Q: What does DFT (PBE) give for monoclinic CH3B3O3 in C2, No. 5?
A: The volume is 16 Å³/atom.

Q: What does hybrid DFT (HSE06) give for orthorhombic Y2Te3 (diyttrium tritelluride) in Pnma, No. 62?
A: The calculated electronic band gap is 0.9 eV.

Task: estimate the rev-vdW-DF2 result for monoclinic Bi3 O4 S2 Y1 in Cm, No. 8.
Answer: density 8.02 g/cm^3 and energy relative to competing phases 44 meV per atom

Q: What does DFT (PBE) give for orthorhombic barium mercury tin sulfide (BaHgSnS4) in Ama2, No. 40?
A: The magnetic moment is 0.0 μB per atom.